With DFT (r2SCAN), we obtain for the (010) surface of TiMo2NbC4 (space group C2/m) (6.1 Å film) an avg. NN distance r_NN of 2.039 Å, a vertical distance between the film's topmost and bottommost nuclei of 4.666 Å and a closest atom–atom distance of 1.990 Å. With DFT (r2SCAN), we obtain for the (001) surface of Ba4AgGe (space group C2/c) (12.3 Å film) an avg. NN distance r_NN of 3.264 Å, a vertical distance between the film's topmost and bottommost nuclei of 10.75 Å and a closest atom–atom distance of 3.091 Å. With DFT (r2SCAN), we obtain for the (10-10) surface of In₃Pt₂RhLa₃ (space group P-62m, No. 189) (t_film = 13.3 Å) an avg. NN distance r_NN of 2.862 Å, a vertical distance between the film's topmost and bottommost nuclei of 11.74 Å and a closest atom–atom distance of 2.744 Å. With hybrid DFT (HSE06), we obtain for the (100) surface of CuLuO₃ (space group Pnma, No. 62) (t_film = 12.2 Å) an avg. NN distance r_NN of 1.895 Å, a vertical distance between the film's topmost and bottommost nuclei of 11.01 Å and a closest atom–atom distance of 1.797 Å. Calculations on the (110) surface of RhPt4Al5 (space group P4/m) (4.8 Å film) with DFT (r2SCAN) yield an avg. NN distance r_NN of 2.491 Å, a vertical distance between the film's topmost and bottommost nuclei of 3.445 Å and a closest atom–atom distance of 2.466 Å. With hybrid DFT (HSE06), we obtain for the (110) surface of CaBa₂SeO₆ (space group Fm-3m, No. 225) (t_film = 11.5 Å) an avg. NN distance r_NN of 2.025 Å, a vertical distance between the film's topmost and bottommost nuclei of 10.91 Å and a closest atom–atom distance of 1.713 Å. Calculations on the (100) surface of CuSn4 (space group P4/nbm) (9.4 Å film) with DFT (r2SCAN) yield an avg. NN distance r_NN of 2.666 Å, a vertical distance between the film's topmost and bottommost nuclei of 8.611 Å and a closest atom–atom distance of 2.646 Å. With DFT (r2SCAN), we obtain for the (010) surface of RuTa₅ (space group Cmmm, No. 65) (t_film = 6.8 Å) an avg. NN distance r_NN of 2.741 Å, a vertical distance between the film's topmost and bottommost nuclei of 4.534 Å and a closest atom–atom distance of 2.700 Å. Calculations on the (100) surface of Pb₅S₃SeTe (space group Imm2, No. 44) (t_film = 6.4 Å) with DFT (r2SCAN) yield an avg. NN distance r_NN of 2.904 Å, a vertical distance between the film's topmost and bottommost nuclei of 4.642 Å and a closest atom–atom distance of 2.798 Å. Calculations on the (101) surface of Sn₃Sc₄Y₂O₂ (space group I4/mmm, No. 139) (t_film = 8.5 Å) with DFT (r2SCAN) yield an avg. NN distance r_NN of 2.438 Å, a vertical distance between the film's topmost and bottommost nuclei of 7.791 Å and a closest atom–atom distance of 2.175 Å. With DFT (r2SCAN), we obtain for the (10-11) surface of ZrBe₂ (space group P6/mmm, No. 191) (t_film = 9.2 Å) an avg. NN distance r_NN of 2.328 Å, a vertical distance between the film's topmost and bottommost nuclei of 7.101 Å and a closest atom–atom distance of 2.164 Å. Calculations on the (010) surface of GaInSc₃N₅ (space group Imm2, No. 44) (t_film = 4.5 Å) with hybrid DFT (HSE06) yield an avg. NN distance r_NN of 2.154 Å, a vertical distance between the film's topmost and bottommost nuclei of 2.574 Å and a closest atom–atom distance of 2.062 Å. With DFT (r2SCAN), we obtain for the (10-10) surface of SnY₂C (space group P6₃/mmc, No. 194) (t_film = 9.3 Å) an avg. NN distance r_NN of 2.586 Å, a vertical distance between the film's topmost and bottommost nuclei of 8.090 Å and a closest atom–atom distance of 2.343 Å. With DFT (PBEsol), we obtain for the (110) surface of FeMn₂As (space group F-43m, No. 216) (t_film = 10.0 Å) (remark: doubtful) an avg. NN distance r_NN of 2.385 Å, a vertical distance between the film's topmost and bottommost nuclei of 8.216 Å and a closest atom–atom distance of 2.322 Å. With DFT (r2SCAN), we obtain for the (10-10) surface of CaMgPt2Al2 (space group P-3m1) (7.6 Å film) an avg. NN distance r_NN of 2.585 Å, a vertical distance between the film's topmost and bottommost nuclei of 6.282 Å and a closest atom–atom distance of 2.393 Å. With DFT (r2SCAN), we obtain for the (010) surface of TiRuSi (space group Pnma) (5.9 Å film) an avg. NN distance r_NN of 2.408 Å, a vertical distance between the film's topmost and bottommost nuclei of 4.340 Å and a closest atom–atom distance of 2.351 Å. Calculations on the (110) surface of Ba3Ga4Si2 (space group C2/m) (8.1 Å film) with DFT (r2SCAN) yield an avg. NN distance r_NN of 2.728 Å, a vertical distance between the film's topmost and bottommost nuclei of 7.136 Å and a closest atom–atom distance of 2.352 Å. Calculations on the (11-20) surface of CuPt-ordered GaInSb₂ (space group R3m, No. 160) (t_film = 8.9 Å) with DFT (r2SCAN) yield an avg. NN distance r_NN of 2.697 Å, a vertical distance between the film's topmost and bottommost nuclei of 7.648 Å and a closest atom–atom distance of 2.644 Å. With DFT (r2SCAN), we obtain for the (100) surface of WTa (space group P-1, No. 2) (t_film = 10.5 Å) an avg. NN distance r_NN of 2.671 Å, a vertical distance between the film's topmost and bottommost nuclei of 9.053 Å and a closest atom–atom distance of 2.514 Å. Calculations on the (100) surface of NiCuO₂ (space group C2/m, No. 12) (t_film = 9.7 Å) with DFT (r2SCAN) (remark: doubtful) yield an avg. NN distance r_NN of 1.981 Å, a vertical distance between the film's topmost and bottommost nuclei of 7.728 Å and a closest atom–atom distance of 1.959 Å. With DFT (PBEsol), we obtain for a (100) thin film of MoZrHf (about 8 Å thick, with scandium in place of the outermost zirconium) an avg. NN distance r_NN of 2.726 Å, a distance between the outermost atomic planes of 6.716 Å and a distance from a substituent to the closest unsubstituted atom of the slab of 2.857 Å. With hybrid DFT (HSE06), we obtain for the (10-10) surface of KCoCl3 (space group P63/mmc) (17.7 Å film) an avg. NN distance r_NN of 2.627 Å, a vertical distance between the film's topmost and bottommost nuclei of 15.96 Å and a closest atom–atom distance of 2.425 Å. Calculations on the (10-10) surface of AlCu₂ (space group P-3m1, No. 164) (t_film = 7.1 Å) with DFT (r2SCAN) yield an avg. NN distance r_NN of 2.483 Å, a vertical distance between the film's topmost and bottommost nuclei of 5.473 Å and a closest atom–atom distance of 2.453 Å. Calculations on the (010) surface of IrTi (space group Cmcm, No. 63) (t_film = 12.2 Å) with DFT (r2SCAN) yield an avg. NN distance r_NN of 2.623 Å, a vertical distance between the film's topmost and bottommost nuclei of 10.74 Å and a closest atom–atom distance of 2.515 Å.